Relaxed structures from a DFT study of Ge on Ga's site at the As core of the 30° Shockley partial in GaAs (F-43m)

They can include metastable forms and reference structures, such as a clean host or a free molecule. Learned potentials proposed many of the starting structures, and made any amorphous part.

The defect in the dipole's cell (As288Ga287Ge, charge -1), relaxed in r2SCAN:
576
Lattice="21.4436 -19.6645 0.9696 20.3312 19.6645 -0.8532 0 0 16.0337" pbc="T T T"
As 12.498 9.406 -0.358
Ga 28.745 10.229 -0.291
As 17.193 6.128 -0.183
As 24.158 6.132 -0.151
Ga 19.512 6.94 -0.15
Ga 26.464 6.951 -0.205
As 19.492 9.396 -0.162
As 26.437 9.411 -0.21
Ga 14.83 10.215 -0.232
Ga 21.808 10.214 -0.156
As 14.856 12.676 -0.203
Ga 24.127 13.5 -0.15
As 21.916 2.856 -0.072
Ga 17.246 3.672 -0.118
Ga 24.22 3.677 -0.098
As 21.817 12.668 -0.12
Ga 17.188 13.488 -0.128
As 24.161 15.948 -0.073
Ga 15.105 0.396 0.034
Ga 22.028 0.402 0.046
As 17.249 15.943 -0.041
Ga 19.58 16.777 -0.012
As 12.827 -0.431 0.119
Ga 26.861 -2.86 0.238
Ga 12.959 -2.876 0.261
As 29.296 -6.942 0.404
Ge 10.706 -6.157 0.44
As 31.642 -3.588 0.396
Ga 31.623 -6.071 0.497
As 10.659 -3.724 0.451
As 8.393 -6.976 0.589
Ga 6.132 -2.862 0.729
Ga 33.997 -2.809 0.864
As 6.255 -0.411 0.906
Ga 3.99 0.417 0.943
As 41.205 -0.425 1.117
Ga 38.923 0.411 1.172
As 4.239 2.872 1.211
As 34.158 -0.366 1.284
Ga 6.611 3.649 1.293
As 6.649 6.12 1.384
Ga 34.489 3.745 1.509
As 34.53 6.189 1.538
Ga 8.991 6.918 1.558
Ga 11.33 10.25 1.619
As 11.413 2.785 1.699
As 32.189 2.996 1.676
As 13.686 6.121 1.723
Ga 29.909 6.996 1.671
As 29.888 9.441 1.698
As 9.439 -0.577 1.772
Ga 13.719 3.657 1.801
Ga 27.679 3.681 1.85
As 27.622 6.14 1.791
Ga 16.011 6.94 1.805
As 16.002 9.399 1.786
As 22.966 9.393 1.843
Ga 18.326 10.214 1.839
Ga 25.274 10.212 1.808
As 25.275 12.661 1.833
As 18.428 2.857 1.908
As 25.383 2.857 1.91
Ga 20.74 3.67 1.919
As 20.68 6.124 1.862
Ga 22.992 6.94 1.853
As 18.345 12.671 1.877
Ga 20.666 13.493 1.895
As 23.221 -0.42 2.047
As 30.041 -0.41 1.954
Ga 25.52 0.403 2.009
As 20.718 15.948 1.981
Ga 23.038 16.786 1.96
As 16.244 -0.409 2.084
Ga 11.605 0.342 2.115
Ga 18.548 0.407 2.054
As 18.729 -16.789 2.214
Ga 21.045 -15.961 2.183
As 21.045 -3.685 2.187
Ga 16.394 -2.855 2.204
Ga 23.357 -2.872 2.191
As 21.111 -13.504 2.257
Ga 16.503 -12.67 2.312
Ga 23.434 -12.688 2.27
As 16.508 -10.219 2.332
As 23.454 -10.231 2.294
Ga 18.818 -9.405 2.29
Ga 25.782 -9.422 2.339
As 18.792 -6.952 2.27
As 25.771 -6.963 2.309
Ga 14.168 -6.114 2.324
Ga 21.106 -6.138 2.257
As 14.093 -3.675 2.285
As 28.052 -3.682 2.285
Ga 30.372 -2.824 2.322
Ga 11.861 -9.425 2.434
Ga 28.096 -6.14 2.38
Ga 32.166 0.655 2.377
As 30.453 -10.265 2.488
As 11.844 -6.949 2.459
As 32.793 -6.936 2.538
Ga 9.504 -2.85 2.509
Ga 7.238 -6.156 2.652
As 7.24 -3.734 2.701
Ga 35.135 -6.151 2.76
As 35.188 -3.692 2.847
Ga 37.545 -2.891 2.942
Ga 7.564 0.368 2.938
As 2.863 -0.415 2.961
Ga 0.572 0.416 3.033
As 37.781 -0.437 3.156
Ga 35.501 0.364 3.251
As 7.785 2.82 3.318
As 35.616 2.854 3.462
Ga 33.374 7.007 3.549
Ga 10.154 3.58 3.615
As 10.165 6.07 3.602
Ga 31.083 3.85 3.689
As 31.05 6.267 3.679
Ga 12.49 6.926 3.701
As 12.496 9.404 3.652
Ga 28.733 10.228 3.728
As 14.924 2.848 3.844
As 28.841 2.863 3.841
As 17.189 6.124 3.826
Ga 26.463 6.95 3.802
As 19.491 9.394 3.845
As 26.431 9.401 3.801
Ga 14.827 10.219 3.778
As 14.849 12.683 3.808
As 21.916 2.853 3.932
Ga 17.244 3.668 3.894
Ga 24.217 3.67 3.908
As 24.159 6.125 3.855
Ga 19.51 6.938 3.859
Ga 21.808 10.213 3.853
As 21.821 12.668 3.887
Ga 17.181 13.49 3.884
Ga 24.135 13.495 3.862
As 24.168 15.949 3.944
As 19.756 -0.417 4.05
Ga 22.052 0.401 4.036
Ga 28.913 0.38 3.978
As 17.236 15.946 3.978
Ga 19.566 16.778 3.999
As 26.629 -0.423 4.055
Ga 15.051 0.4 4.084
As 22.192 -16.785 4.179
Ga 17.579 -15.966 4.235
Ga 24.528 -15.963 4.188
As 17.571 -3.685 4.202
As 24.534 -3.696 4.219
Ga 19.874 -2.867 4.177
As 12.74 -0.429 4.19
As 17.643 -13.506 4.299
As 24.592 -13.504 4.276
Ga 19.956 -12.687 4.268
Ga 26.929 -12.699 4.342
As 19.97 -10.229 4.292
Ga 15.35 -9.404 4.34
Ga 22.288 -9.414 4.293
As 15.313 -6.956 4.321
As 22.27 -6.959 4.27
Ga 17.624 -6.134 4.267
Ga 24.591 -6.15 4.297
Ga 12.932 -2.867 4.303
Ga 26.85 -2.868 4.253
As 13.041 -10.212 4.417
As 26.955 -10.233 4.359
As 29.299 -6.938 4.412
As 31.657 -3.585 4.401
Ga 29.289 -9.414 4.464
Ga 10.652 -6.109 4.502
Ga 31.629 -6.07 4.503
As 10.635 -3.66 4.517
As 8.383 -6.994 4.619
Ga 6.15 -2.89 4.754
Ga 34.036 -2.846 4.856
As 6.348 -0.434 4.916
Ga 32.249 0.652 4.86
Ga 4.054 0.418 4.973
As 41.162 -0.421 5.129
Ga 38.871 0.414 5.204
As 4.244 2.876 5.222
As 34.368 -0.431 5.278
Ga 6.6 3.678 5.298
As 6.646 6.139 5.39
Ga 34.508 3.756 5.479
As 34.533 6.199 5.531
As 32.226 2.977 5.638
Ga 8.99 6.924 5.568
Ga 11.329 10.252 5.628
As 11.379 2.778 5.719
As 13.676 6.107 5.736
Ga 29.902 7.006 5.711
As 29.89 9.442 5.717
Ga 13.715 3.639 5.815
Ga 27.669 3.683 5.828
As 27.617 6.139 5.799
Ga 16.005 6.931 5.814
As 15.997 9.392 5.792
Ga 18.324 10.207 5.847
Ga 25.268 10.204 5.818
As 30.239 -0.351 5.949
As 18.44 2.856 5.913
As 25.375 2.855 5.918
Ga 20.748 3.67 5.926
As 20.683 6.123 5.868
Ga 22.993 6.936 5.859
As 22.961 9.388 5.852
As 18.344 12.663 5.881
As 25.258 12.651 5.856
Ga 20.664 13.488 5.901
Ga 18.598 0.406 6.037
Ga 25.483 0.4 6.043
As 20.711 15.943 5.984
Ga 23.027 16.783 5.968
As 16.312 -0.422 6.052
As 23.196 -0.425 6.065
As 18.718 -16.786 6.225
Ga 21.038 -15.96 6.194
As 21.042 -3.688 6.195
Ga 16.415 -2.871 6.203
Ga 23.353 -2.876 6.2
As 21.106 -13.502 6.266
Ga 16.506 -12.665 6.314
Ga 23.431 -12.684 6.279
As 16.504 -10.216 6.337
As 23.454 -10.226 6.303
Ga 18.815 -9.404 6.297
As 18.785 -6.953 6.274
As 25.777 -6.954 6.319
Ga 14.165 -6.154 6.338
Ga 21.099 -6.14 6.264
As 14.126 -3.709 6.273
As 28.075 -3.662 6.29
Ga 30.4 -2.785 6.32
Ga 11.615 0.368 6.258
Ga 11.876 -9.444 6.437
Ga 25.783 -9.416 6.351
As 11.872 -7.008 6.421
Ga 28.106 -6.125 6.388
As 30.452 -10.262 6.497
As 32.79 -6.935 6.549
Ga 7.226 -6.198 6.65
Ga 9.525 -2.994 6.636
As 7.226 -3.766 6.735
Ga 35.13 -6.149 6.778
As 35.172 -3.689 6.88
As 2.846 -0.416 6.944
Ga 37.522 -2.877 6.96
Ga 0.566 0.419 7.012
Ga 7.34 0.416 7.015
As 37.695 -0.415 7.199
As 9.521 -0.614 7.293
Ga 35.403 0.449 7.333
As 7.756 2.842 7.325
As 35.595 2.91 7.48
Ga 10.151 3.587 7.647
As 10.156 6.072 7.614
Ga 33.376 6.982 7.56
Ga 31.083 3.726 7.676
As 31.07 6.178 7.677
Ga 12.487 6.925 7.712
As 12.494 9.402 7.659
Ga 28.722 10.23 7.732
As 14.949 2.848 7.85
As 28.811 2.883 7.84
As 17.196 6.13 7.833
Ga 26.457 6.938 7.812
As 26.428 9.389 7.809
Ga 14.828 10.212 7.785
As 14.854 12.673 7.813
Ga 28.995 0.438 7.913
As 21.918 2.851 7.943
Ga 17.26 3.677 7.897
Ga 24.219 3.671 7.918
As 24.153 6.123 7.865
Ga 19.515 6.941 7.866
As 19.489 9.394 7.855
Ga 21.805 10.21 7.862
As 21.806 12.663 7.9
Ga 17.185 13.486 7.887
Ga 24.115 13.487 7.875
As 26.696 -0.412 8.033
As 17.241 15.942 7.974
As 24.139 15.937 7.955
Ga 19.569 16.777 8.004
As 12.966 -0.46 8.143
As 19.748 -0.418 8.067
Ga 15.212 0.407 8.057
Ga 22.041 0.399 8.055
As 22.19 -16.784 8.185
Ga 17.577 -15.956 8.249
Ga 24.524 -15.96 8.201
As 17.577 -3.691 8.213
As 24.54 -3.688 8.226
Ga 19.877 -2.868 8.187
As 17.637 -13.497 8.31
As 24.59 -13.503 8.282
Ga 19.952 -12.682 8.278
As 19.968 -10.225 8.3
Ga 22.287 -9.411 8.302
As 15.323 -6.968 8.336
As 22.269 -6.955 8.278
Ga 17.628 -6.141 8.28
Ga 24.592 -6.144 8.305
Ga 12.989 -2.917 8.291
Ga 26.86 -2.861 8.254
Ga 26.928 -12.703 8.359
As 13.039 -10.239 8.43
As 26.954 -10.236 8.371
Ga 15.344 -9.416 8.353
As 29.295 -6.939 8.422
As 31.641 -3.586 8.413
Ga 29.287 -9.415 8.475
Ga 10.732 -6.297 8.474
Ga 31.623 -6.069 8.514
As 10.759 -3.895 8.492
As 8.396 -7.004 8.619
Ga 6.107 -2.889 8.763
Ga 33.997 -2.807 8.88
As 6.152 -0.427 8.955
Ga 3.908 0.432 9.007
As 41.187 -0.424 9.119
Ga 38.909 0.414 9.179
As 4.222 2.878 9.24
As 34.159 -0.363 9.297
Ga 6.596 3.659 9.332
As 6.642 6.126 9.409
Ga 34.487 3.751 9.526
As 34.524 6.195 9.557
Ga 8.987 6.919 9.585
Ga 11.328 10.25 9.637
As 11.431 2.796 9.712
As 32.188 2.996 9.693
As 13.691 6.124 9.741
Ga 29.906 6.992 9.687
As 29.894 9.43 9.707
Ga 13.744 3.663 9.818
As 27.621 6.132 9.807
Ga 16.016 6.942 9.823
As 16.001 9.4 9.803
Ga 25.271 10.209 9.821
As 9.584 -0.63 9.851
As 18.442 2.858 9.923
As 25.381 2.854 9.927
Ga 20.749 3.673 9.934
Ga 27.677 3.676 9.867
As 20.684 6.126 9.878
Ga 22.994 6.94 9.869
As 22.964 9.392 9.861
Ga 18.325 10.213 9.857
As 18.339 12.668 9.895
As 25.268 12.658 9.857
Ga 20.659 13.489 9.916
As 30.04 -0.409 9.972
Ga 25.518 0.401 10.027
As 20.698 15.942 9.998
Ga 23.011 16.779 9.982
As 16.328 -0.42 10.091
As 23.22 -0.421 10.066
Ga 11.783 0.377 10.097
Ga 18.608 0.409 10.066
As 18.723 -16.786 10.23
Ga 21.039 -15.957 10.202
As 21.046 -3.686 10.206
Ga 16.427 -2.87 10.215
Ga 23.358 -2.873 10.209
As 21.105 -13.501 10.273
Ga 16.499 -12.668 10.331
Ga 23.429 -12.686 10.289
As 23.45 -10.228 10.311
Ga 18.813 -9.405 10.309
As 18.787 -6.953 10.29
As 25.768 -6.962 10.328
Ga 14.171 -6.161 10.349
Ga 21.101 -6.138 10.275
As 14.142 -3.715 10.294
As 28.05 -3.681 10.303
Ga 30.371 -2.823 10.339
As 16.502 -10.218 10.351
Ga 25.779 -9.422 10.362
Ga 28.093 -6.138 10.399
Ga 9.578 -3.021 10.446
Ga 32.167 0.654 10.394
As 30.45 -10.265 10.506
Ga 11.886 -9.469 10.462
As 11.89 -7.043 10.475
As 32.792 -6.936 10.554
Ga 7.236 -6.178 10.635
As 7.256 -3.743 10.714
Ga 35.133 -6.151 10.776
As 35.185 -3.693 10.863
Ga 7.486 0.355 10.916
Ga 37.541 -2.89 10.959
As 2.778 -0.423 10.987
Ga 0.512 0.421 11.048
As 37.779 -0.436 11.171
Ga 35.499 0.365 11.267
As 7.811 2.794 11.323
As 35.613 2.856 11.48
As 10.168 6.061 11.617
Ga 33.378 6.997 11.585
Ga 10.187 3.568 11.656
Ga 31.082 3.847 11.708
As 31.05 6.263 11.696
Ga 12.492 6.926 11.719
As 12.495 9.403 11.668
Ga 28.732 10.225 11.726
As 17.197 6.13 11.842
Ga 26.463 6.948 11.816
As 26.431 9.398 11.813
Ga 14.826 10.219 11.795
As 14.846 12.683 11.825
As 14.945 2.853 11.86
As 28.84 2.862 11.86
Ga 17.258 3.676 11.907
Ga 24.218 3.67 11.926
As 24.159 6.125 11.872
Ga 19.515 6.942 11.875
As 19.493 9.396 11.863
Ga 21.809 10.214 11.87
As 21.82 12.668 11.907
Ga 17.178 13.489 11.902
Ga 24.133 13.495 11.878
Ga 28.911 0.379 11.997
As 21.917 2.854 11.951
As 17.23 15.945 11.996
As 24.166 15.944 11.95
Ga 19.558 16.777 12.02
As 12.865 -0.433 12.148
As 19.764 -0.415 12.084
As 26.627 -0.423 12.075
Ga 15.137 0.405 12.059
Ga 22.058 0.402 12.061
As 22.179 -16.783 12.199
Ga 24.517 -15.958 12.22
As 17.579 -3.686 12.23
As 24.532 -3.694 12.239
Ga 19.881 -2.866 12.2
Ga 17.576 -15.964 12.253
As 17.64 -13.504 12.318
As 24.586 -13.501 12.295
Ga 19.953 -12.685 12.287
As 19.967 -10.227 12.31
Ga 22.286 -9.413 12.312
As 22.267 -6.957 12.289
Ga 17.63 -6.135 12.296
Ga 24.589 -6.148 12.316
Ga 12.962 -2.885 12.272
Ga 26.849 -2.868 12.272
Ga 26.928 -12.708 12.375
As 26.955 -10.239 12.38
Ga 15.351 -9.408 12.369
As 15.32 -6.961 12.356
As 29.298 -6.939 12.429
Ga 10.694 -6.19 12.446
As 31.656 -3.586 12.418
As 13.046 -10.226 12.461
Ga 29.288 -9.416 12.484
Ga 31.628 -6.07 12.52
As 10.701 -3.771 12.463
As 8.395 -6.999 12.611
Ga 6.137 -2.861 12.749
Ga 34.036 -2.847 12.874
As 6.263 -0.414 12.918
Ga 32.251 0.649 12.879
Ga 3.993 0.413 12.966
As 41.142 -0.423 13.158
Ga 38.858 0.413 13.228
As 4.241 2.866 13.237
As 34.372 -0.432 13.297
Ga 6.622 3.62 13.332
As 6.655 6.1 13.408
Ga 34.509 3.751 13.504
As 34.537 6.193 13.562
Ga 8.992 6.911 13.586
Ga 11.328 10.249 13.645
As 9.441 -0.584 13.717
As 11.421 2.78 13.73
As 32.226 2.976 13.656
As 13.688 6.12 13.749
Ga 29.902 7 13.727
As 29.887 9.44 13.724
Ga 13.727 3.656 13.828
Ga 27.669 3.683 13.846
As 27.616 6.141 13.816
Ga 16.012 6.94 13.83
As 16.002 9.399 13.809
Ga 25.276 10.213 13.828
As 18.438 2.859 13.934
As 25.375 2.857 13.937
Ga 20.747 3.673 13.945
As 20.685 6.126 13.887
Ga 22.996 6.941 13.876
As 22.968 9.394 13.869
Ga 18.327 10.211 13.864
As 18.345 12.666 13.899
As 25.28 12.662 13.87
Ga 20.665 13.491 13.918
As 30.24 -0.352 13.966
As 20.715 15.944 13.999
Ga 23.031 16.784 13.977
As 16.295 -0.412 14.087
As 23.193 -0.423 14.093
Ga 11.611 0.33 14.125
Ga 18.586 0.409 14.067
Ga 25.482 0.402 14.065
As 18.713 -16.787 14.243
Ga 21.033 -15.959 14.214
As 21.041 -3.686 14.221
Ga 16.413 -2.86 14.221
Ga 23.352 -2.873 14.222
As 21.104 -13.502 14.284
Ga 16.508 -12.667 14.338
Ga 23.428 -12.683 14.299
As 23.454 -10.225 14.32
Ga 18.818 -9.403 14.32
As 18.79 -6.951 14.301
As 25.778 -6.954 14.335
Ga 21.103 -6.138 14.286
As 14.116 -3.686 14.291
As 28.075 -3.662 14.308
Ga 30.4 -2.786 14.338
As 16.508 -10.216 14.363
Ga 25.784 -9.416 14.369
Ga 14.181 -6.124 14.369
Ga 28.106 -6.125 14.405
Ga 9.525 -2.872 14.449
As 30.452 -10.27 14.512
Ga 11.871 -9.456 14.482
As 11.865 -6.995 14.459
As 32.789 -6.937 14.565
Ga 7.243 -6.151 14.618
As 7.249 -3.728 14.721
Ga 35.128 -6.149 14.796
As 35.172 -3.69 14.899
Ga 37.523 -2.879 14.98
As 2.835 -0.418 14.96
Ga 7.595 0.326 14.997
Ga 0.561 0.419 15.035
As 37.698 -0.419 15.227
Ga 35.406 0.443 15.356
As 7.806 2.794 15.352
As 35.598 2.902 15.5
As 10.168 6.069 15.626
Ga 33.375 6.984 15.587
Ga 10.17 3.579 15.655
Ga 31.084 3.727 15.693
As 31.07 6.181 15.695
Ga 12.492 6.93 15.725
Ga 28.998 0.439 15.93
As 14.933 2.847 15.868
As 28.812 2.885 15.857
As 19.728 -0.413 16.099
As 26.699 -0.411 16.05
As 22.192 -16.785 16.2
Ga 24.53 -15.962 16.214
As 17.561 -3.679 16.24
As 24.543 -3.687 16.243
Ga 19.866 -2.863 16.21
Ga 17.579 -15.961 16.268
As 17.642 -13.502 16.329
As 24.593 -13.504 16.298
Ga 19.955 -12.684 16.297
As 19.973 -10.227 16.319
Ga 22.291 -9.411 16.32
As 22.274 -6.955 16.296
Ga 17.631 -6.129 16.303
Ga 24.596 -6.143 16.322
Ga 26.935 -12.713 16.368
As 26.957 -10.243 16.383
Ga 15.349 -9.407 16.375
As 15.322 -6.955 16.362
As 13.041 -10.227 16.466
Ga 29.288 -9.419 16.489
